1. Mo(110) slab with a p(2×1) array of O adatoms in threefold-coordinated hollows (½ monolayer), surface Mo atom (bonded to H, O and 10 Mo; 1.1 Å below the adsorbate-free surface's top heavy atom; one of 2 alike) beside intact adsorbed trisilylamine, coverage 0.89 × 10¹⁴ cm⁻²: r2SCAN+rVV10 (remark: at best metastable, as a reacted form is lower) d_Mo-H 2.06 angstrom, d_Mo-O 2.08 angstrom, shortest Mo-Mo bond distance 2.60 angstrom, maximum bond distance r_max(Mo–Mo) 3.22 angstrom